## Cu32H (Pm-3m), non-spin-polarized
r2SCAN meta-GGA results
theoretical band gap: 0.0 eV

## GeAs2Se4 (R-3m)
HSE06 hybrid DFT results
theoretical band gap: 0.8 eV

## Ga4SnSb2Se (I-42m)
HSE06+D3 results
theoretical band gap: 0.8 eV

## Bi2NiO6 (P42/mnm)
HSE06 hybrid DFT results
theoretical band gap: 0.4 eV

## Pb18TiGeO22 (I4)
HSE06+D3 results
theoretical band gap: 2.5 eV

## V2Co (I4/mmm)
r2SCAN meta-GGA results
theoretical band gap: 0.0 eV

## AgZn3InS5 (P1)
DD-r2SCANH with spin-orbit coupling results
theoretical band gap: 2.9 eV

## Ag2MgSiTe4 (I-42m)
HSE06 hybrid DFT results
theoretical band gap: 1.4 eV